r2SCAN+rVV10 run on amorphous silicon aluminum oxynitride (Si0.88Al0.12O1.031N0.606) (remark: a learned potential made the glass) finished: 300 K min. thermal conductivity (Cahill-Pohl) = 1.4 W/(m K), glass-limit thermal conductivity from Cahill's formula for T ≫ ΘD = 1.8 W/(m K), longitudinal sound velocity vl = 7.82 km/s, transverse sound speed cT = 4.57 km/s
r2SCAN+rVV10 run on a-Ge0.51Ti0.49Ox (remark: a learned potential made the glass) finished: 300 K min. thermal conductivity (Cahill-Pohl) = 0.92 W/(m K), glass-limit thermal conductivity from Cahill's formula for T ≫ ΘD = 1.0 W/(m K), longitudinal sound velocity vl = 4.82 km/s, transverse sound speed cT = 2.72 km/s
r2SCAN+rVV10 run on amorphous silicon calcium oxynitride (Si0.71Ca0.29O0.437N0.849) (remark: a learned potential made the glass) finished: 300 K min. thermal conductivity (Cahill-Pohl) = 1.3 W/(m K), glass-limit thermal conductivity from Cahill's formula for T ≫ ΘD = 1.7 W/(m K), longitudinal sound velocity vl = 7.65 km/s, transverse sound speed cT = 4.35 km/s
r2SCAN+rVV10 run on amorphous Al91Mg9 oxide (remark: a learned potential made the glass) finished: 300 K min. thermal conductivity (Cahill-Pohl) = 1.4 W/(m K), glass-limit thermal conductivity from Cahill's formula for T ≫ ΘD = 1.9 W/(m K), longitudinal sound velocity vl = 7.93 km/s, transverse sound speed cT = 4.37 km/s
r2SCAN+rVV10 run on amorphous Hf42Te58 oxide (remark: a learned potential made the glass) finished: 300 K min. thermal conductivity (Cahill-Pohl) = 0.63 W/(m K), glass-limit thermal conductivity from Cahill's formula for T ≫ ΘD = 0.66 W/(m K), longitudinal sound velocity vl = 3.44 km/s, transverse sound speed cT = 1.94 km/s
r2SCAN+rVV10 run on a-Te0.77Sb0.23 (remark: a learned potential made the glass; its conductivities tend to be high) finished: 300 K min. thermal conductivity (Cahill-Pohl) = 0.24 W/(m K), glass-limit thermal conductivity from Cahill's formula for T ≫ ΘD = 0.24 W/(m K), longitudinal sound velocity vl = 2.27 km/s, transverse sound speed cT = 1.19 km/s
r2SCAN+rVV10 run on a-Hf0.6La0.3Si0.1O1.85 (remark: a learned potential made the glass) finished: 300 K min. thermal conductivity (Cahill-Pohl) = 0.83 W/(m K), glass-limit thermal conductivity from Cahill's formula for T ≫ ΘD = 0.91 W/(m K), longitudinal sound velocity vl = 4.61 km/s, transverse sound speed cT = 2.37 km/s
r2SCAN+rVV10 run on a-Hf0.51Nb0.31Y0.18O2.06 (remark: a learned potential made the glass) finished: 300 K min. thermal conductivity (Cahill-Pohl) = 0.92 W/(m K), glass-limit thermal conductivity from Cahill's formula for T ≫ ΘD = 1.0 W/(m K), longitudinal sound velocity vl = 4.88 km/s, transverse sound speed cT = 2.60 km/s